glassy InGaZnO4, one H2 molecule by r²SCAN on r²SCAN+rVV10 geometries (remark: not checked against measurements; a learned potential made the glass; for the intact gas, which may also react with the glass; in some cells the energy may include a settling of the glass) -> incorporation energy at the lowest-energy site (relative to the isolated gas species, negative if bound, median of 5 supercells) 0.32 eV
glassy Zr2Al2O7, one He atom by r²SCAN on r²SCAN+rVV10 geometries (remark: not checked against measurements; a learned potential made the glass) -> incorporation energy at the lowest-energy site (relative to the isolated gas species, negative if bound, median of 5 supercells) 0.27 eV
a-SiBCN containing 8 at.% H (Si28B24N54C8H10 cell), one CH4 molecule by PBE0-D3(BJ) on r²SCAN+rVV10 geometries (remark: not checked against measurements; the glass is a bond-switching model; for the intact gas, which may also react with the glass; in some cells counted from a lower form of the glass) -> incorporation energy at the lowest-energy site (relative to the isolated gas species, negative if bound, median of 5 supercells) -0.41 eV
amorphous SiO2 with one OH group per six Si atoms (Si36O75H6 model), one HCl molecule by r²SCAN on r²SCAN+rVV10 geometries (remark: not checked against measurements; the glass is a bond-switching model) -> incorporation energy at the lowest-energy site (relative to the isolated gas species, negative if bound, median of 5 supercells) -0.23 eV
hydrogenated amorphous silicon carbide (SiC:H) with 42% H (modelled as Si40C44H60), one HF molecule by PBE0-D3(BJ) on r²SCAN+rVV10 geometries (remark: not checked against measurements; the glass is a bond-switching model) -> incorporation energy at the lowest-energy site (relative to the isolated gas species, negative if bound, median of 5 supercells) -0.37 eV
P-doped silica glass (PSG, atomic P/Si = 1/8, Si32P4O74 supercell), one Ar atom by r²SCAN+rVV10 (remark: not checked against measurements; the glass is a bond-switching model) -> incorporation energy at the lowest-energy site (relative to the isolated gas species, negative if bound, median of 5 supercells) -0.25 eV, dissolution energy at the most favorable site including zero-point energy (referenced to the free gas, negative for binding, median across 5 cells) -0.24 eV
amorphous Si4O5N2, one Kr atom by rev-vdW-DF2 on r²SCAN+rVV10 geometries (remark: not checked against measurements; a learned potential made the glass) -> incorporation energy at the lowest-energy site (relative to the isolated gas species, negative if bound, median of 5 supercells) 0.12 eV
a-SiCN:H with 21 at.% H (modeled as Si46N32C26H28), one CO molecule by rev-vdW-DF2 on r²SCAN+rVV10 geometries (remark: not checked against measurements; the glass is a bond-switching model; for the intact gas, which may also react with the glass; in some cells counted from a lower form of the glass) -> incorporation energy at the lowest-energy site (relative to the isolated gas species, negative if bound, median of 5 supercells) -0.31 eV
methyl-terminated OSG (SiCOH) with Me/Si ≈ 0.33 (Si30C10O55H30 cell), one CO molecule by r²SCAN on r²SCAN+rVV10 geometries (remark: not checked against measurements; the glass is a bond-switching model; in some cells a lower site may be missing) -> incorporation energy at the lowest-energy site (relative to the isolated gas species, negative if bound, median of 5 supercells) -0.07 eV
glassy SiO2, one CO molecule by rev-vdW-DF2 on r²SCAN+rVV10 geometries (remark: not checked against measurements; a learned potential made the glass) -> incorporation energy at the lowest-energy site (relative to the isolated gas species, negative if bound, median of 5 supercells) -0.28 eV
porous organosilicate glass (SiCOH) with a CH3:Si ratio of 2:3 (Si27C18O45H54 model), one Ar atom by PBE0-D3(BJ) on r²SCAN+rVV10 geometries (remark: not checked against measurements; the glass is a bond-switching model) -> incorporation energy at the lowest-energy site (relative to the isolated gas species, negative if bound, median of 5 supercells) -0.18 eV
amorphous sp²-BN, one Xe atom by r²SCAN+rVV10 (remark: not checked against measurements; the glass is a bond-switching model) -> incorporation energy at the lowest-energy site (relative to the isolated gas species, negative if bound, median of 5 supercells) -0.14 eV, dissolution energy at the most favorable site including zero-point energy (referenced to the free gas, negative for binding, median across 5 cells) -0.13 eV
glassy Al2O3, one He atom by rev-vdW-DF2 on r²SCAN+rVV10 geometries (remark: not checked against measurements; a learned potential made the glass) -> incorporation energy at the lowest-energy site (relative to the isolated gas species, negative if bound, median of 5 supercells) 0.16 eV
glassy Al2SiO5, one H2O molecule by r²SCAN+rVV10 (remark: not checked against measurements; a learned potential made the glass; for the intact gas, which may also react with the glass) -> incorporation energy at the lowest-energy site (relative to the isolated gas species, negative if bound, median of 5 supercells) -1.26 eV, dissolution energy at the most favorable site including zero-point energy (referenced to the free gas, negative for binding, median across 5 cells) -1.14 eV
Si44N62H26 model of a-SiN:H with 20% hydrogen content, one H2O molecule by r²SCAN+rVV10 (remark: not checked against measurements; the glass is a bond-switching model; for the intact gas, which may also react with the glass) -> incorporation energy at the lowest-energy site (relative to the isolated gas species, negative if bound, median of 5 supercells) -0.71 eV, dissolution energy at the most favorable site including zero-point energy (referenced to the free gas, negative for binding, median across 5 cells) -0.63 eV
glassy Al3O3N, one H2 molecule by PBE0-D3(BJ) on r²SCAN+rVV10 geometries (remark: not checked against measurements; a learned potential made the glass; for the intact gas, which may also react with the glass) -> incorporation energy at the lowest-energy site (relative to the isolated gas species, negative if bound, median of 5 supercells) 0.26 eV
a-SiOCN containing 11 at.% H (Si40O40N18C10H14 cell), one HCl molecule by r²SCAN on r²SCAN+rVV10 geometries (remark: not checked against measurements; the glass is a bond-switching model; for the intact gas, which may also react with the glass) -> incorporation energy at the lowest-energy site (relative to the isolated gas species, negative if bound, median of 5 supercells) -0.30 eV
glassy HfO2, one He atom by PBE0-D3(BJ) on r²SCAN+rVV10 geometries (remark: not checked against measurements; a learned potential made the glass) -> incorporation energy at the lowest-energy site (relative to the isolated gas species, negative if bound, median of 5 supercells) 0.21 eV
organosilicate glass (SiCOH) with one methyl group to each Si (modelled as Si22C22O33H66), one HF molecule by rev-vdW-DF2 on r²SCAN+rVV10 geometries (remark: not checked against measurements; the glass is a bond-switching model) -> incorporation energy at the lowest-energy site (relative to the isolated gas species, negative if bound, median of 5 supercells) -0.51 eV
glassy AlN, one Ne atom by PBE0-D3(BJ) on r²SCAN+rVV10 geometries (remark: not checked against measurements; a learned potential made the glass; in some cells counted from a lower form of the glass) -> incorporation energy at the lowest-energy site (relative to the isolated gas species, negative if bound, median of 5 supercells) 1.14 eV
fluorosilicate glass (SiOF) with 7% F (modelled as Si36F8O68), one H2 molecule by rev-vdW-DF2 on r²SCAN+rVV10 geometries (remark: not checked against measurements; the glass is a bond-switching model) -> incorporation energy at the lowest-energy site (relative to the isolated gas species, negative if bound, median of 5 supercells) -0.13 eV
hydrogenated amorphous carbon (a-C:H, 36 at.% H, C96H54 cell), one triplet O2 molecule by PBE0-D3(BJ) on r²SCAN+rVV10 geometries (remark: not checked against measurements; the glass is a bond-switching model; the search can miss sites where the gas takes an electron or reacts; in some cells another electronic state may be lower) -> incorporation energy at the lowest-energy site (relative to the isolated gas species, negative if bound, median of 5 supercells) -0.18 eV
amorphous silicon oxycarbide with 9% C and no H (modelled as Si42C10O64), one CO2 molecule by PBE0-D3(BJ) on r²SCAN+rVV10 geometries (remark: not checked against measurements; the glass is a bond-switching model; for the intact gas, which may also react with the glass) -> incorporation energy at the lowest-energy site (relative to the isolated gas species, negative if bound, median of 5 supercells) -0.47 eV